DFT results

When the (110) surface of Al2GeS [I-42d] (9.9 Å film) is calculated with HSE, the ionization potential is 5.38 eV. When the (100) facet of Mg2HgZn2Se5 [I-4m2, tetragonal] (4.1-Å-thick slab) is calculated with HSE, the E_vac − E_CBM is 3.43 eV. We ran r²SCAN on lithium replacing copper (next to 8 In and 2 Ni) in NiAgCu2In8 [C222, orthorhombic] (1/6 substitution) and found that its substitution energy is -0.36 eV. When titanium replacing barium in BaSi2 [P4332, cubic] (1/8 substitution) is calculated with PBEsol+SOC, the cell spin magnetic moment is 1.936 Bohr magnetons, the maximum site-projected spin moment is 1.104 Bohr magnetons and the maximum on-site orbital magnetic moment (absolute value) is 0.032 Bohr magnetons.